At the rev-vdW-DF2 level, the transition state for diffusion of O into the ferromagnetic Co(0001) surface (between the most stable adsorbed and absorbed (≤ 2.15 Å deep) states of O, at 2.1 atoms/nm²) shows a maximum host-atom displacement Δr_max of 0.33 angstrom and a strain energy in the host matrix of 1.36 eV.

According to B3LYP-D4/C-PCM, the aqueous cleavage of the Si-Si bond of Si(OSiH3)2(SiH3)-SiH3 (a cluster model of silicon under its native oxide) by F⁻ (with 3 extra explicit water molecules and 1 M etchant, via an associative route) (remark: this method missed its lab check; rough, as its top isn't a saddle) has a ΔG(lower → upper point) at T = 25 °C using the barrier-determining pair from ωB97M-V of 72.9 kJ/mol.

At the HSE06-D3//r2SCAN+rVV10 level, adsorbed SO2 on clean anatase-TiO2(101) (coverage 0.86 × 10¹⁴ cm⁻², molecular state) (remark: not checked against measurements) shows an E_slab+ads − E_slab − E_ads,free of -0.95 eV.

According to r2SCAN on r2SCAN+rVV10 geometries, a freestanding polar orthorhombic (Pmn2_1) HfO2 (011) slab with 5 cation layers (indexed on a 3.4 × 5.1 × 3.8 Å cell, 1×2 cell, with 1 × (O²⁻ added on the positive face and O²⁻ taken off on the negative face) per 87 Å² cell) (remark: not checked against measurements; it may have no barrier to the lower form; only metastable) has a vacuum level of the positively polarized surface relative to the negatively polarized surface of -0.54 eV.

According to rev-vdW-DF2, Nb(CH3)Cl on Si-terminated NbSi2(10-12) has a net charge of the adsorbed species by Bader analysis of 0.25 e, an adsorption-induced work function change at a coverage of one adsorbate per 1.53 nm² of -0.02 eV and a top harmonic vibrational frequency of the adsorbed species of 2994 cm-1.

At the DD-RSH-CAM level, nickel in an interstitial position in α-AlF3 (remark: the guest may have taken a host atom's site) shows a Ni–F nearest-neighbour bond length for charge +3 of 1.79 angstrom.

According to r2SCAN-D4/SMD//B3LYP-D4, the aqueous cleavage of the Si-F bond of Si(OSiH3)3-F (a cluster model of fluorinated SiO2) by water (helped by F⁻) (with 3 extra explicit water molecules and 1 M etchant, via an associative route) (remark: this method missed its lab check; the change with temperature is unreliable) has a log10(k_Eyring/s⁻¹) per bond at 80 °C with 1 mol/L etchant of 3.8.

According to PBEsol, a perovskite SrTiO3/BaZrO3 (001) superlattice (1/1 cation-layer stacking, stress-free) (remark: not checked against measurements) has a relative energy ΔE referenced to 0.5 perovskite SrTiO3 and 0.5 perovskite BaZrO3 of 121.2 meV per formula unit.